Q: What does r2SCAN meta-GGA give for V4GaSi (space group P4/mmm, No. 123)?
A: The calculated density is 6.280 g cm⁻³, the mean nearest-neighbour distance is 2.569 angstrom, the cell length a is 3.128 angstrom, the length of lattice vector c is 8.153 angstrom and the mean bond length between the Si site and its 10 nearest neighbours is 2.591 angstrom.

Task: estimate the r2SCAN meta-GGA result for SrLiZnAs2 (space group I-4m2).
Answer: calculated density 4.957 g cm⁻³, mean nearest-neighbour distance 2.706 angstrom, cell length a 4.192 angstrom, length of lattice vector c 11.81 angstrom and mean bond length between the Li site and its 4 nearest neighbours 2.552 angstrom

Task: estimate the DFT (PBEsol) result for Fe4Co3Mn (space group I4/mmm, No. 139).
Answer: calculated density 8.609 g cm⁻³, mean nearest-neighbour distance 2.424 angstrom, cell length a 3.961 angstrom, length of lattice vector c 11.19 angstrom and mean bond length between the Mn site and its 12 nearest neighbours 2.549 angstrom

Q: What does DFT (PBEsol) give for Fe2BC (space group P-6m2)?
A: The calculated density is 7.145 g cm⁻³, the mean nearest-neighbour distance is 1.978 angstrom, the cell length a is 2.663 angstrom, the length of lattice vector c is 20.36 angstrom and the mean bond length between the Fe site and its 6 nearest neighbours is 1.996 angstrom.

Q: What does r2SCAN meta-GGA give for ordered Hg0.2Mg0.8S0.4Te0.6 (space group R3m, No. 160)?
A: The calculated density is 4.216 g cm⁻³, the mean nearest-neighbour distance is 2.599 angstrom, the cell length a is 4.357 angstrom, the length of lattice vector c is 53.52 angstrom and the mean bond length between the Mg site and its 4 nearest neighbours is 2.651 angstrom.

Q: What does DFT (PBEsol) give for LiHg2TlTe4 (space group P1, No. 1)?
A: The calculated density is 6.873 g cm⁻³, the mean nearest-neighbour distance is 2.757 angstrom, the cell length a is 7.892 angstrom, the lattice constant b is 7.939 angstrom and the length of lattice vector c is 9.169 angstrom.

Task: estimate the r2SCAN meta-GGA result for ordered NbMo0.5W0.5S5 (space group P-4m2, No. 115).
Answer: calculated density 3.614 g cm⁻³, mean nearest-neighbour distance 2.189 angstrom, cell length a 8.348 angstrom, length of lattice vector c 5.184 angstrom and average distance from the S site to its first coordination shell 2.305 angstrom

Task: estimate the DFT (PBEsol) result for RhPtNiGa (space group F-43m) (+1.5% biaxial strain in the (110) plane).
Answer: calculated density 13.26 g cm⁻³, mean nearest-neighbour distance 2.561 angstrom, shortest center-to-vertex distance in the Rh coordination polyhedron 2.558 angstrom, longest Rh–neighbour distance in the first coordination sphere 2.620 angstrom and lattice strain perpendicular to the (110) planes -1.425 %

Task: estimate the r2SCAN meta-GGA result for SnPb5S6 (space group P2/m, No. 10).
Answer: calculated density 7.086 g cm⁻³, mean nearest-neighbour distance 2.959 angstrom, cell length a 7.285 angstrom, lattice constant b 4.206 angstrom, length of lattice vector c 10.30 angstrom and lattice angle β of the conventional cell 90.01 degrees

Task: estimate the r2SCAN meta-GGA result for Ni2Ge3 (space group C2/c, No. 15).
Answer: calculated density 7.298 g cm⁻³, mean nearest-neighbour distance 2.316 angstrom, cell length a 10.42 angstrom, lattice constant b 5.677 angstrom, length of lattice vector c 6.171 angstrom and lattice angle β of the conventional cell 123.3 degrees

Q: What does r2SCAN meta-GGA give for Mg8Ag6AlSn (space group I4/mmm)?
A: The calculated density is 5.446 g cm⁻³, the mean nearest-neighbour distance is 2.867 angstrom and the mean bond length between the Sn site and its 14 nearest neighbours is 3.197 angstrom.

Task: estimate the r2SCAN meta-GGA result for BaPbHf2O6 (space group Pmm2).
Answer: calculated density 9.256 g cm⁻³, mean nearest-neighbour distance 2.185 angstrom, cell length a 4.149 angstrom, lattice constant b 8.288 angstrom, length of lattice vector c 4.160 angstrom and mean bond length between the Hf site and its 6 nearest neighbours 2.079 angstrom

Task: estimate the r2SCAN meta-GGA result for MgYAu2 (space group P4/mmm, No. 123).
Answer: calculated density 10.34 g cm⁻³, mean nearest-neighbour distance 2.941 angstrom, cell length a 3.434 angstrom, length of lattice vector c 6.906 angstrom and shortest distance between gold and a neighbouring atom 2.900 angstrom

Q: What does r2SCAN meta-GGA give for HfNb3Pt4Si4 (space group Pm, No. 6)?
A: The calculated density is 12.16 g cm⁻³, the mean nearest-neighbour distance is 2.502 angstrom, the cell length a is 6.481 angstrom, the lattice constant b is 3.838 angstrom, the length of lattice vector c is 7.412 angstrom and the lattice angle β of the conventional cell is 90.20 degrees.

Q: What does r2SCAN meta-GGA give for W2Si (space group P-31m, No. 162)?
A: The calculated density is 12.38 g cm⁻³, the mean nearest-neighbour distance is 2.437 angstrom, the cell length a is 5.840 angstrom, the length of lattice vector c is 5.392 angstrom and the mean bond length between the Si site and its 6 nearest neighbours is 2.474 angstrom.

Q: What does r2SCAN meta-GGA give for ZrTi2C3 (space group Immm, No. 71)?
A: The calculated density is 5.511 g cm⁻³, the mean nearest-neighbour distance is 2.197 angstrom, the cell length a is 3.161 angstrom, the lattice constant b is 4.488 angstrom, the length of lattice vector c is 9.473 angstrom and the mean bond length between the Ti site and its 6 nearest neighbours is 2.219 angstrom.